Simulation summary

[r²SCAN+rVV10] hydroxyl-terminated monoclinic ZrO2(-111) with 2.3 terminal and 2.3 bridged OH per nm² plus 2.3 coadsorbed H2O per nm², band of the bend of OH bonded to Zr (3 modes per cell), 1.3 nm² cell (remark: not checked against measurements): IR intensity per cell from the dynamic dipole normal to the surface = 39 km/mol